compound & system & theory & remark & initial-state Ga 1s core-level shift (CLS) from the mean Ga binding energy in the defect-free film [eV] & change in the atom's initial-state Ga 1s binding energy on introducing the defect [eV] \\
\hline
low-density a-InGaZnO$_{4}$ model with ρ = 5.53 g·cm⁻³ & Ga atom (bonded to 4 O; to 5 O without the defect; 2.46 Å from the defect) at an O vacancy holding one H (charge +1; as H on metal; the missing O was bonded to 3 Ga and 1 Zn; nearest metals Ga at 2.1 Å, Zn at 2.2 Å, Ga at 2.4 Å, Ga at 2.5 Å and Ga at 3.1 Å) & r²SCAN & not checked against measurements; a learned potential made the glass; the structure isn't a minimum in HSE06; without the cell's charged background, about 0.2 eV higher per unit of positive charge; with the core hole its sign may differ & 0.05 & -0.04 \\
amorphous Ga$_{2}$O$_{3}$ (a-Ga$_{2}$O$_{3}$) & Ga atom (bonded to 4 O; 3.16 Å from the defect) at an O vacancy (charge 0; the missing O was bonded to 3 Ga; nearest metals Ga at 1.3 Å, Ga at 1.7 Å, Ga at 3.0 Å, Ga at 3.2 Å and Ga at 3.3 Å) & r²SCAN & not checked against measurements; a learned potential made the glass; includes a lasting rearrangement of the glass; with the core hole its sign may differ & 0.26 & -0.01 \\
amorphous In-Ga-Zn oxide (In:Ga:Zn = 2:1:1) & Ga atom (with a share of the trapped electrons; neighbours O at 1.91, 1.94 and 2.02 Å; nearest metal Zn at 2.48 Å; 1.62 Å from the defect) at an O vacancy (charge 0; the missing O was bonded to 1 Ga and 2 Zn; nearest metals Ga at 1.6 Å, Zn at 1.6 Å, Zn at 2.8 Å, Zn at 3.0 Å and Zn at 3.3 Å) & r²SCAN & not checked against measurements; a learned potential made the glass; with the core hole its sign may differ & 0.15 & -0.07 \\